| compound | symmetry | theory | result |
|---|---|---|---|
| ZrMnBe2B2 | #164 | r2SCAN | bulk elastic modulus 172 GPa |
| TaMn | #221 | PBEsol | net magnetization 0.00 Bohr magnetons per atom |